1. Ti2FeZn2AsP6O24 in R3, no. 146: r2SCAN+U density 3.49 g/cm³, energy above competing phases 66 meV/atom
2. Sr3B2N4 in Pm-3m, no. 221: r2SCAN+rVV10 shear modulus 39 GPa, Young's modulus 100 GPa
3. Na3SiTe3 in P21/c, no. 14: HSE calculated least direct gap 2.75 eV, calculated band gap with spin-orbit coupling 2.65 eV
4. chalcopyrite MgGeP2: HSEsol energy of formation -0.4 eV per atom
5. Ga4Se3S in Cm: r2SCAN+rVV10 density 4.78 g/cm³, energy above competing phases 4 meV/atom, cohesive energy 3.61 eV/atom
6. Co4TaZr in F-43m, no. 216: r²SCAN net moment 0.8 μB per atom
7. Zr3Hf6N (310) surface in Cmc21, no. 36: r2SCAN+rVV10 surface energy 2.2 J/m²
8. Sr3Ru2O7 in Cmc21: r²SCAN energy of formation -2.2 eV per atom
9. TlLa2N (131) surface in Cmcm, no. 63: r²SCAN surface energy 0.8 J/m²
10. In3Ti9O2 (001) surface in C2/m, no. 12: RPBE adsorption energy of N by RPBE -2.94 eV
11. In2MgN2 in R-3m, no. 166: r2SCAN+rVV10 density 6.50 g/cm³, energy above competing phases 2 meV/atom, cohesive energy 3.73 eV/atom
12. Magnéli phase V5O9: r2SCAN+U net moment 0.5 μB per atom
13. Zn2Zr4N (111) surface in Fd-3m, no. 227: the study of adsorption in HSE06 (starting from r2SCAN's structures) adsorption energy of H by HSE06 -1.47 eV
14. AlIr2Sc2 in Immm, no. 71: r²SCAN density 9.41 g/cm³, energy above competing phases 54 meV/atom, cohesive energy 6.21 eV/atom, states at Fermi level 0.40 per eV per atom
15. RhSiS3 in R-3, no. 148: r2SCAN+rVV10 volume 18 Å³ per atom
16. Co7Mn2Er3 in R-3m, no. 166: r²SCAN shear modulus 36 GPa, Young's modulus 99 GPa
17. SnBeAg2Te4 in I-4, no. 82: an optimally tuned hybrid (PBE-based) tuned share of exact exchange at short range 30.3 %, spread of the Wannier function that it's tuned on 3.20 Å²
18. Tl9Ir4Nd11 in Cmmm, no. 65: r²SCAN volume 27 Å³ per atom
19. KAs in P212121, no. 19: r²SCAN net moment 0.0 μB per atom
20. Mo2Er2C3 in C2/m, no. 12: r²SCAN shear modulus 112 GPa, Young's modulus 276 GPa
21. Ga2Cr (111) surface in P4/mmm, no. 123: r²SCAN work function 4.4 eV
22. Na2K4Si6O15 in C2/c, no. 15: HSE calculated least direct gap 6.00 eV
23. Sc5Ge2Sb2 in Cmce, no. 64: r²SCAN density 5.15 g/cm³, energy above competing phases -18 meV/atom, cohesive energy 4.68 eV/atom, states at Fermi level 0.75 per eV per atom
24. Mo5W7 (111) surface in Cmmm, no. 65: r²SCAN work function 4.1 eV